Task: estimate the RPBE//rev-vdW-DF2 result for the surface reaction CH2C(O)CHC(CH2)O(ads) + O(ads) → CH2C(O)CHC(CH)O(ads) + OH(ads) on Ru(0001) (remark: not checked against measurements).
Answer: Δ_rE for separately adsorbed species 1.26 eV

Task: estimate the rev-vdW-DF2 result for the dissociation step *HCOOH → *HCO + *OH on F/Mo(110) with 10.7 F atoms per nm² already on the surface (lateral cell area: 1.12 nm²) (remark: not checked against measurements; the layer rearranges into a higher form than its reference, and a lower one may exist; the layer has a lower arrangement that the search missed).
Answer: Δ_rE for separately adsorbed species -1.54 eV